Ru3Ga2B2 in Cmmm; r²SCAN; volumetric mass density: 9.744 g/cm3; ⟨dNN⟩: 2.253 Å; a-axis lattice constant: 3.041 Å; unit-cell edge length b: 17.85 Å; cell length c: 2.915 Å; average Ga-site bond length (14 nearest neighbors): 2.740 Å